Computed values

formula  symmetry  theory  remark  Fermi surface area (both spin channels included) [Å⁻²]  average Fermi velocity [×10⁵ m/s]  density of states at the Fermi level [states/(eV atom)]
Heusler Ag2InLi  Fm-3m  DFT (r2SCAN)  not checked against measurements  32.1  13.5  0.268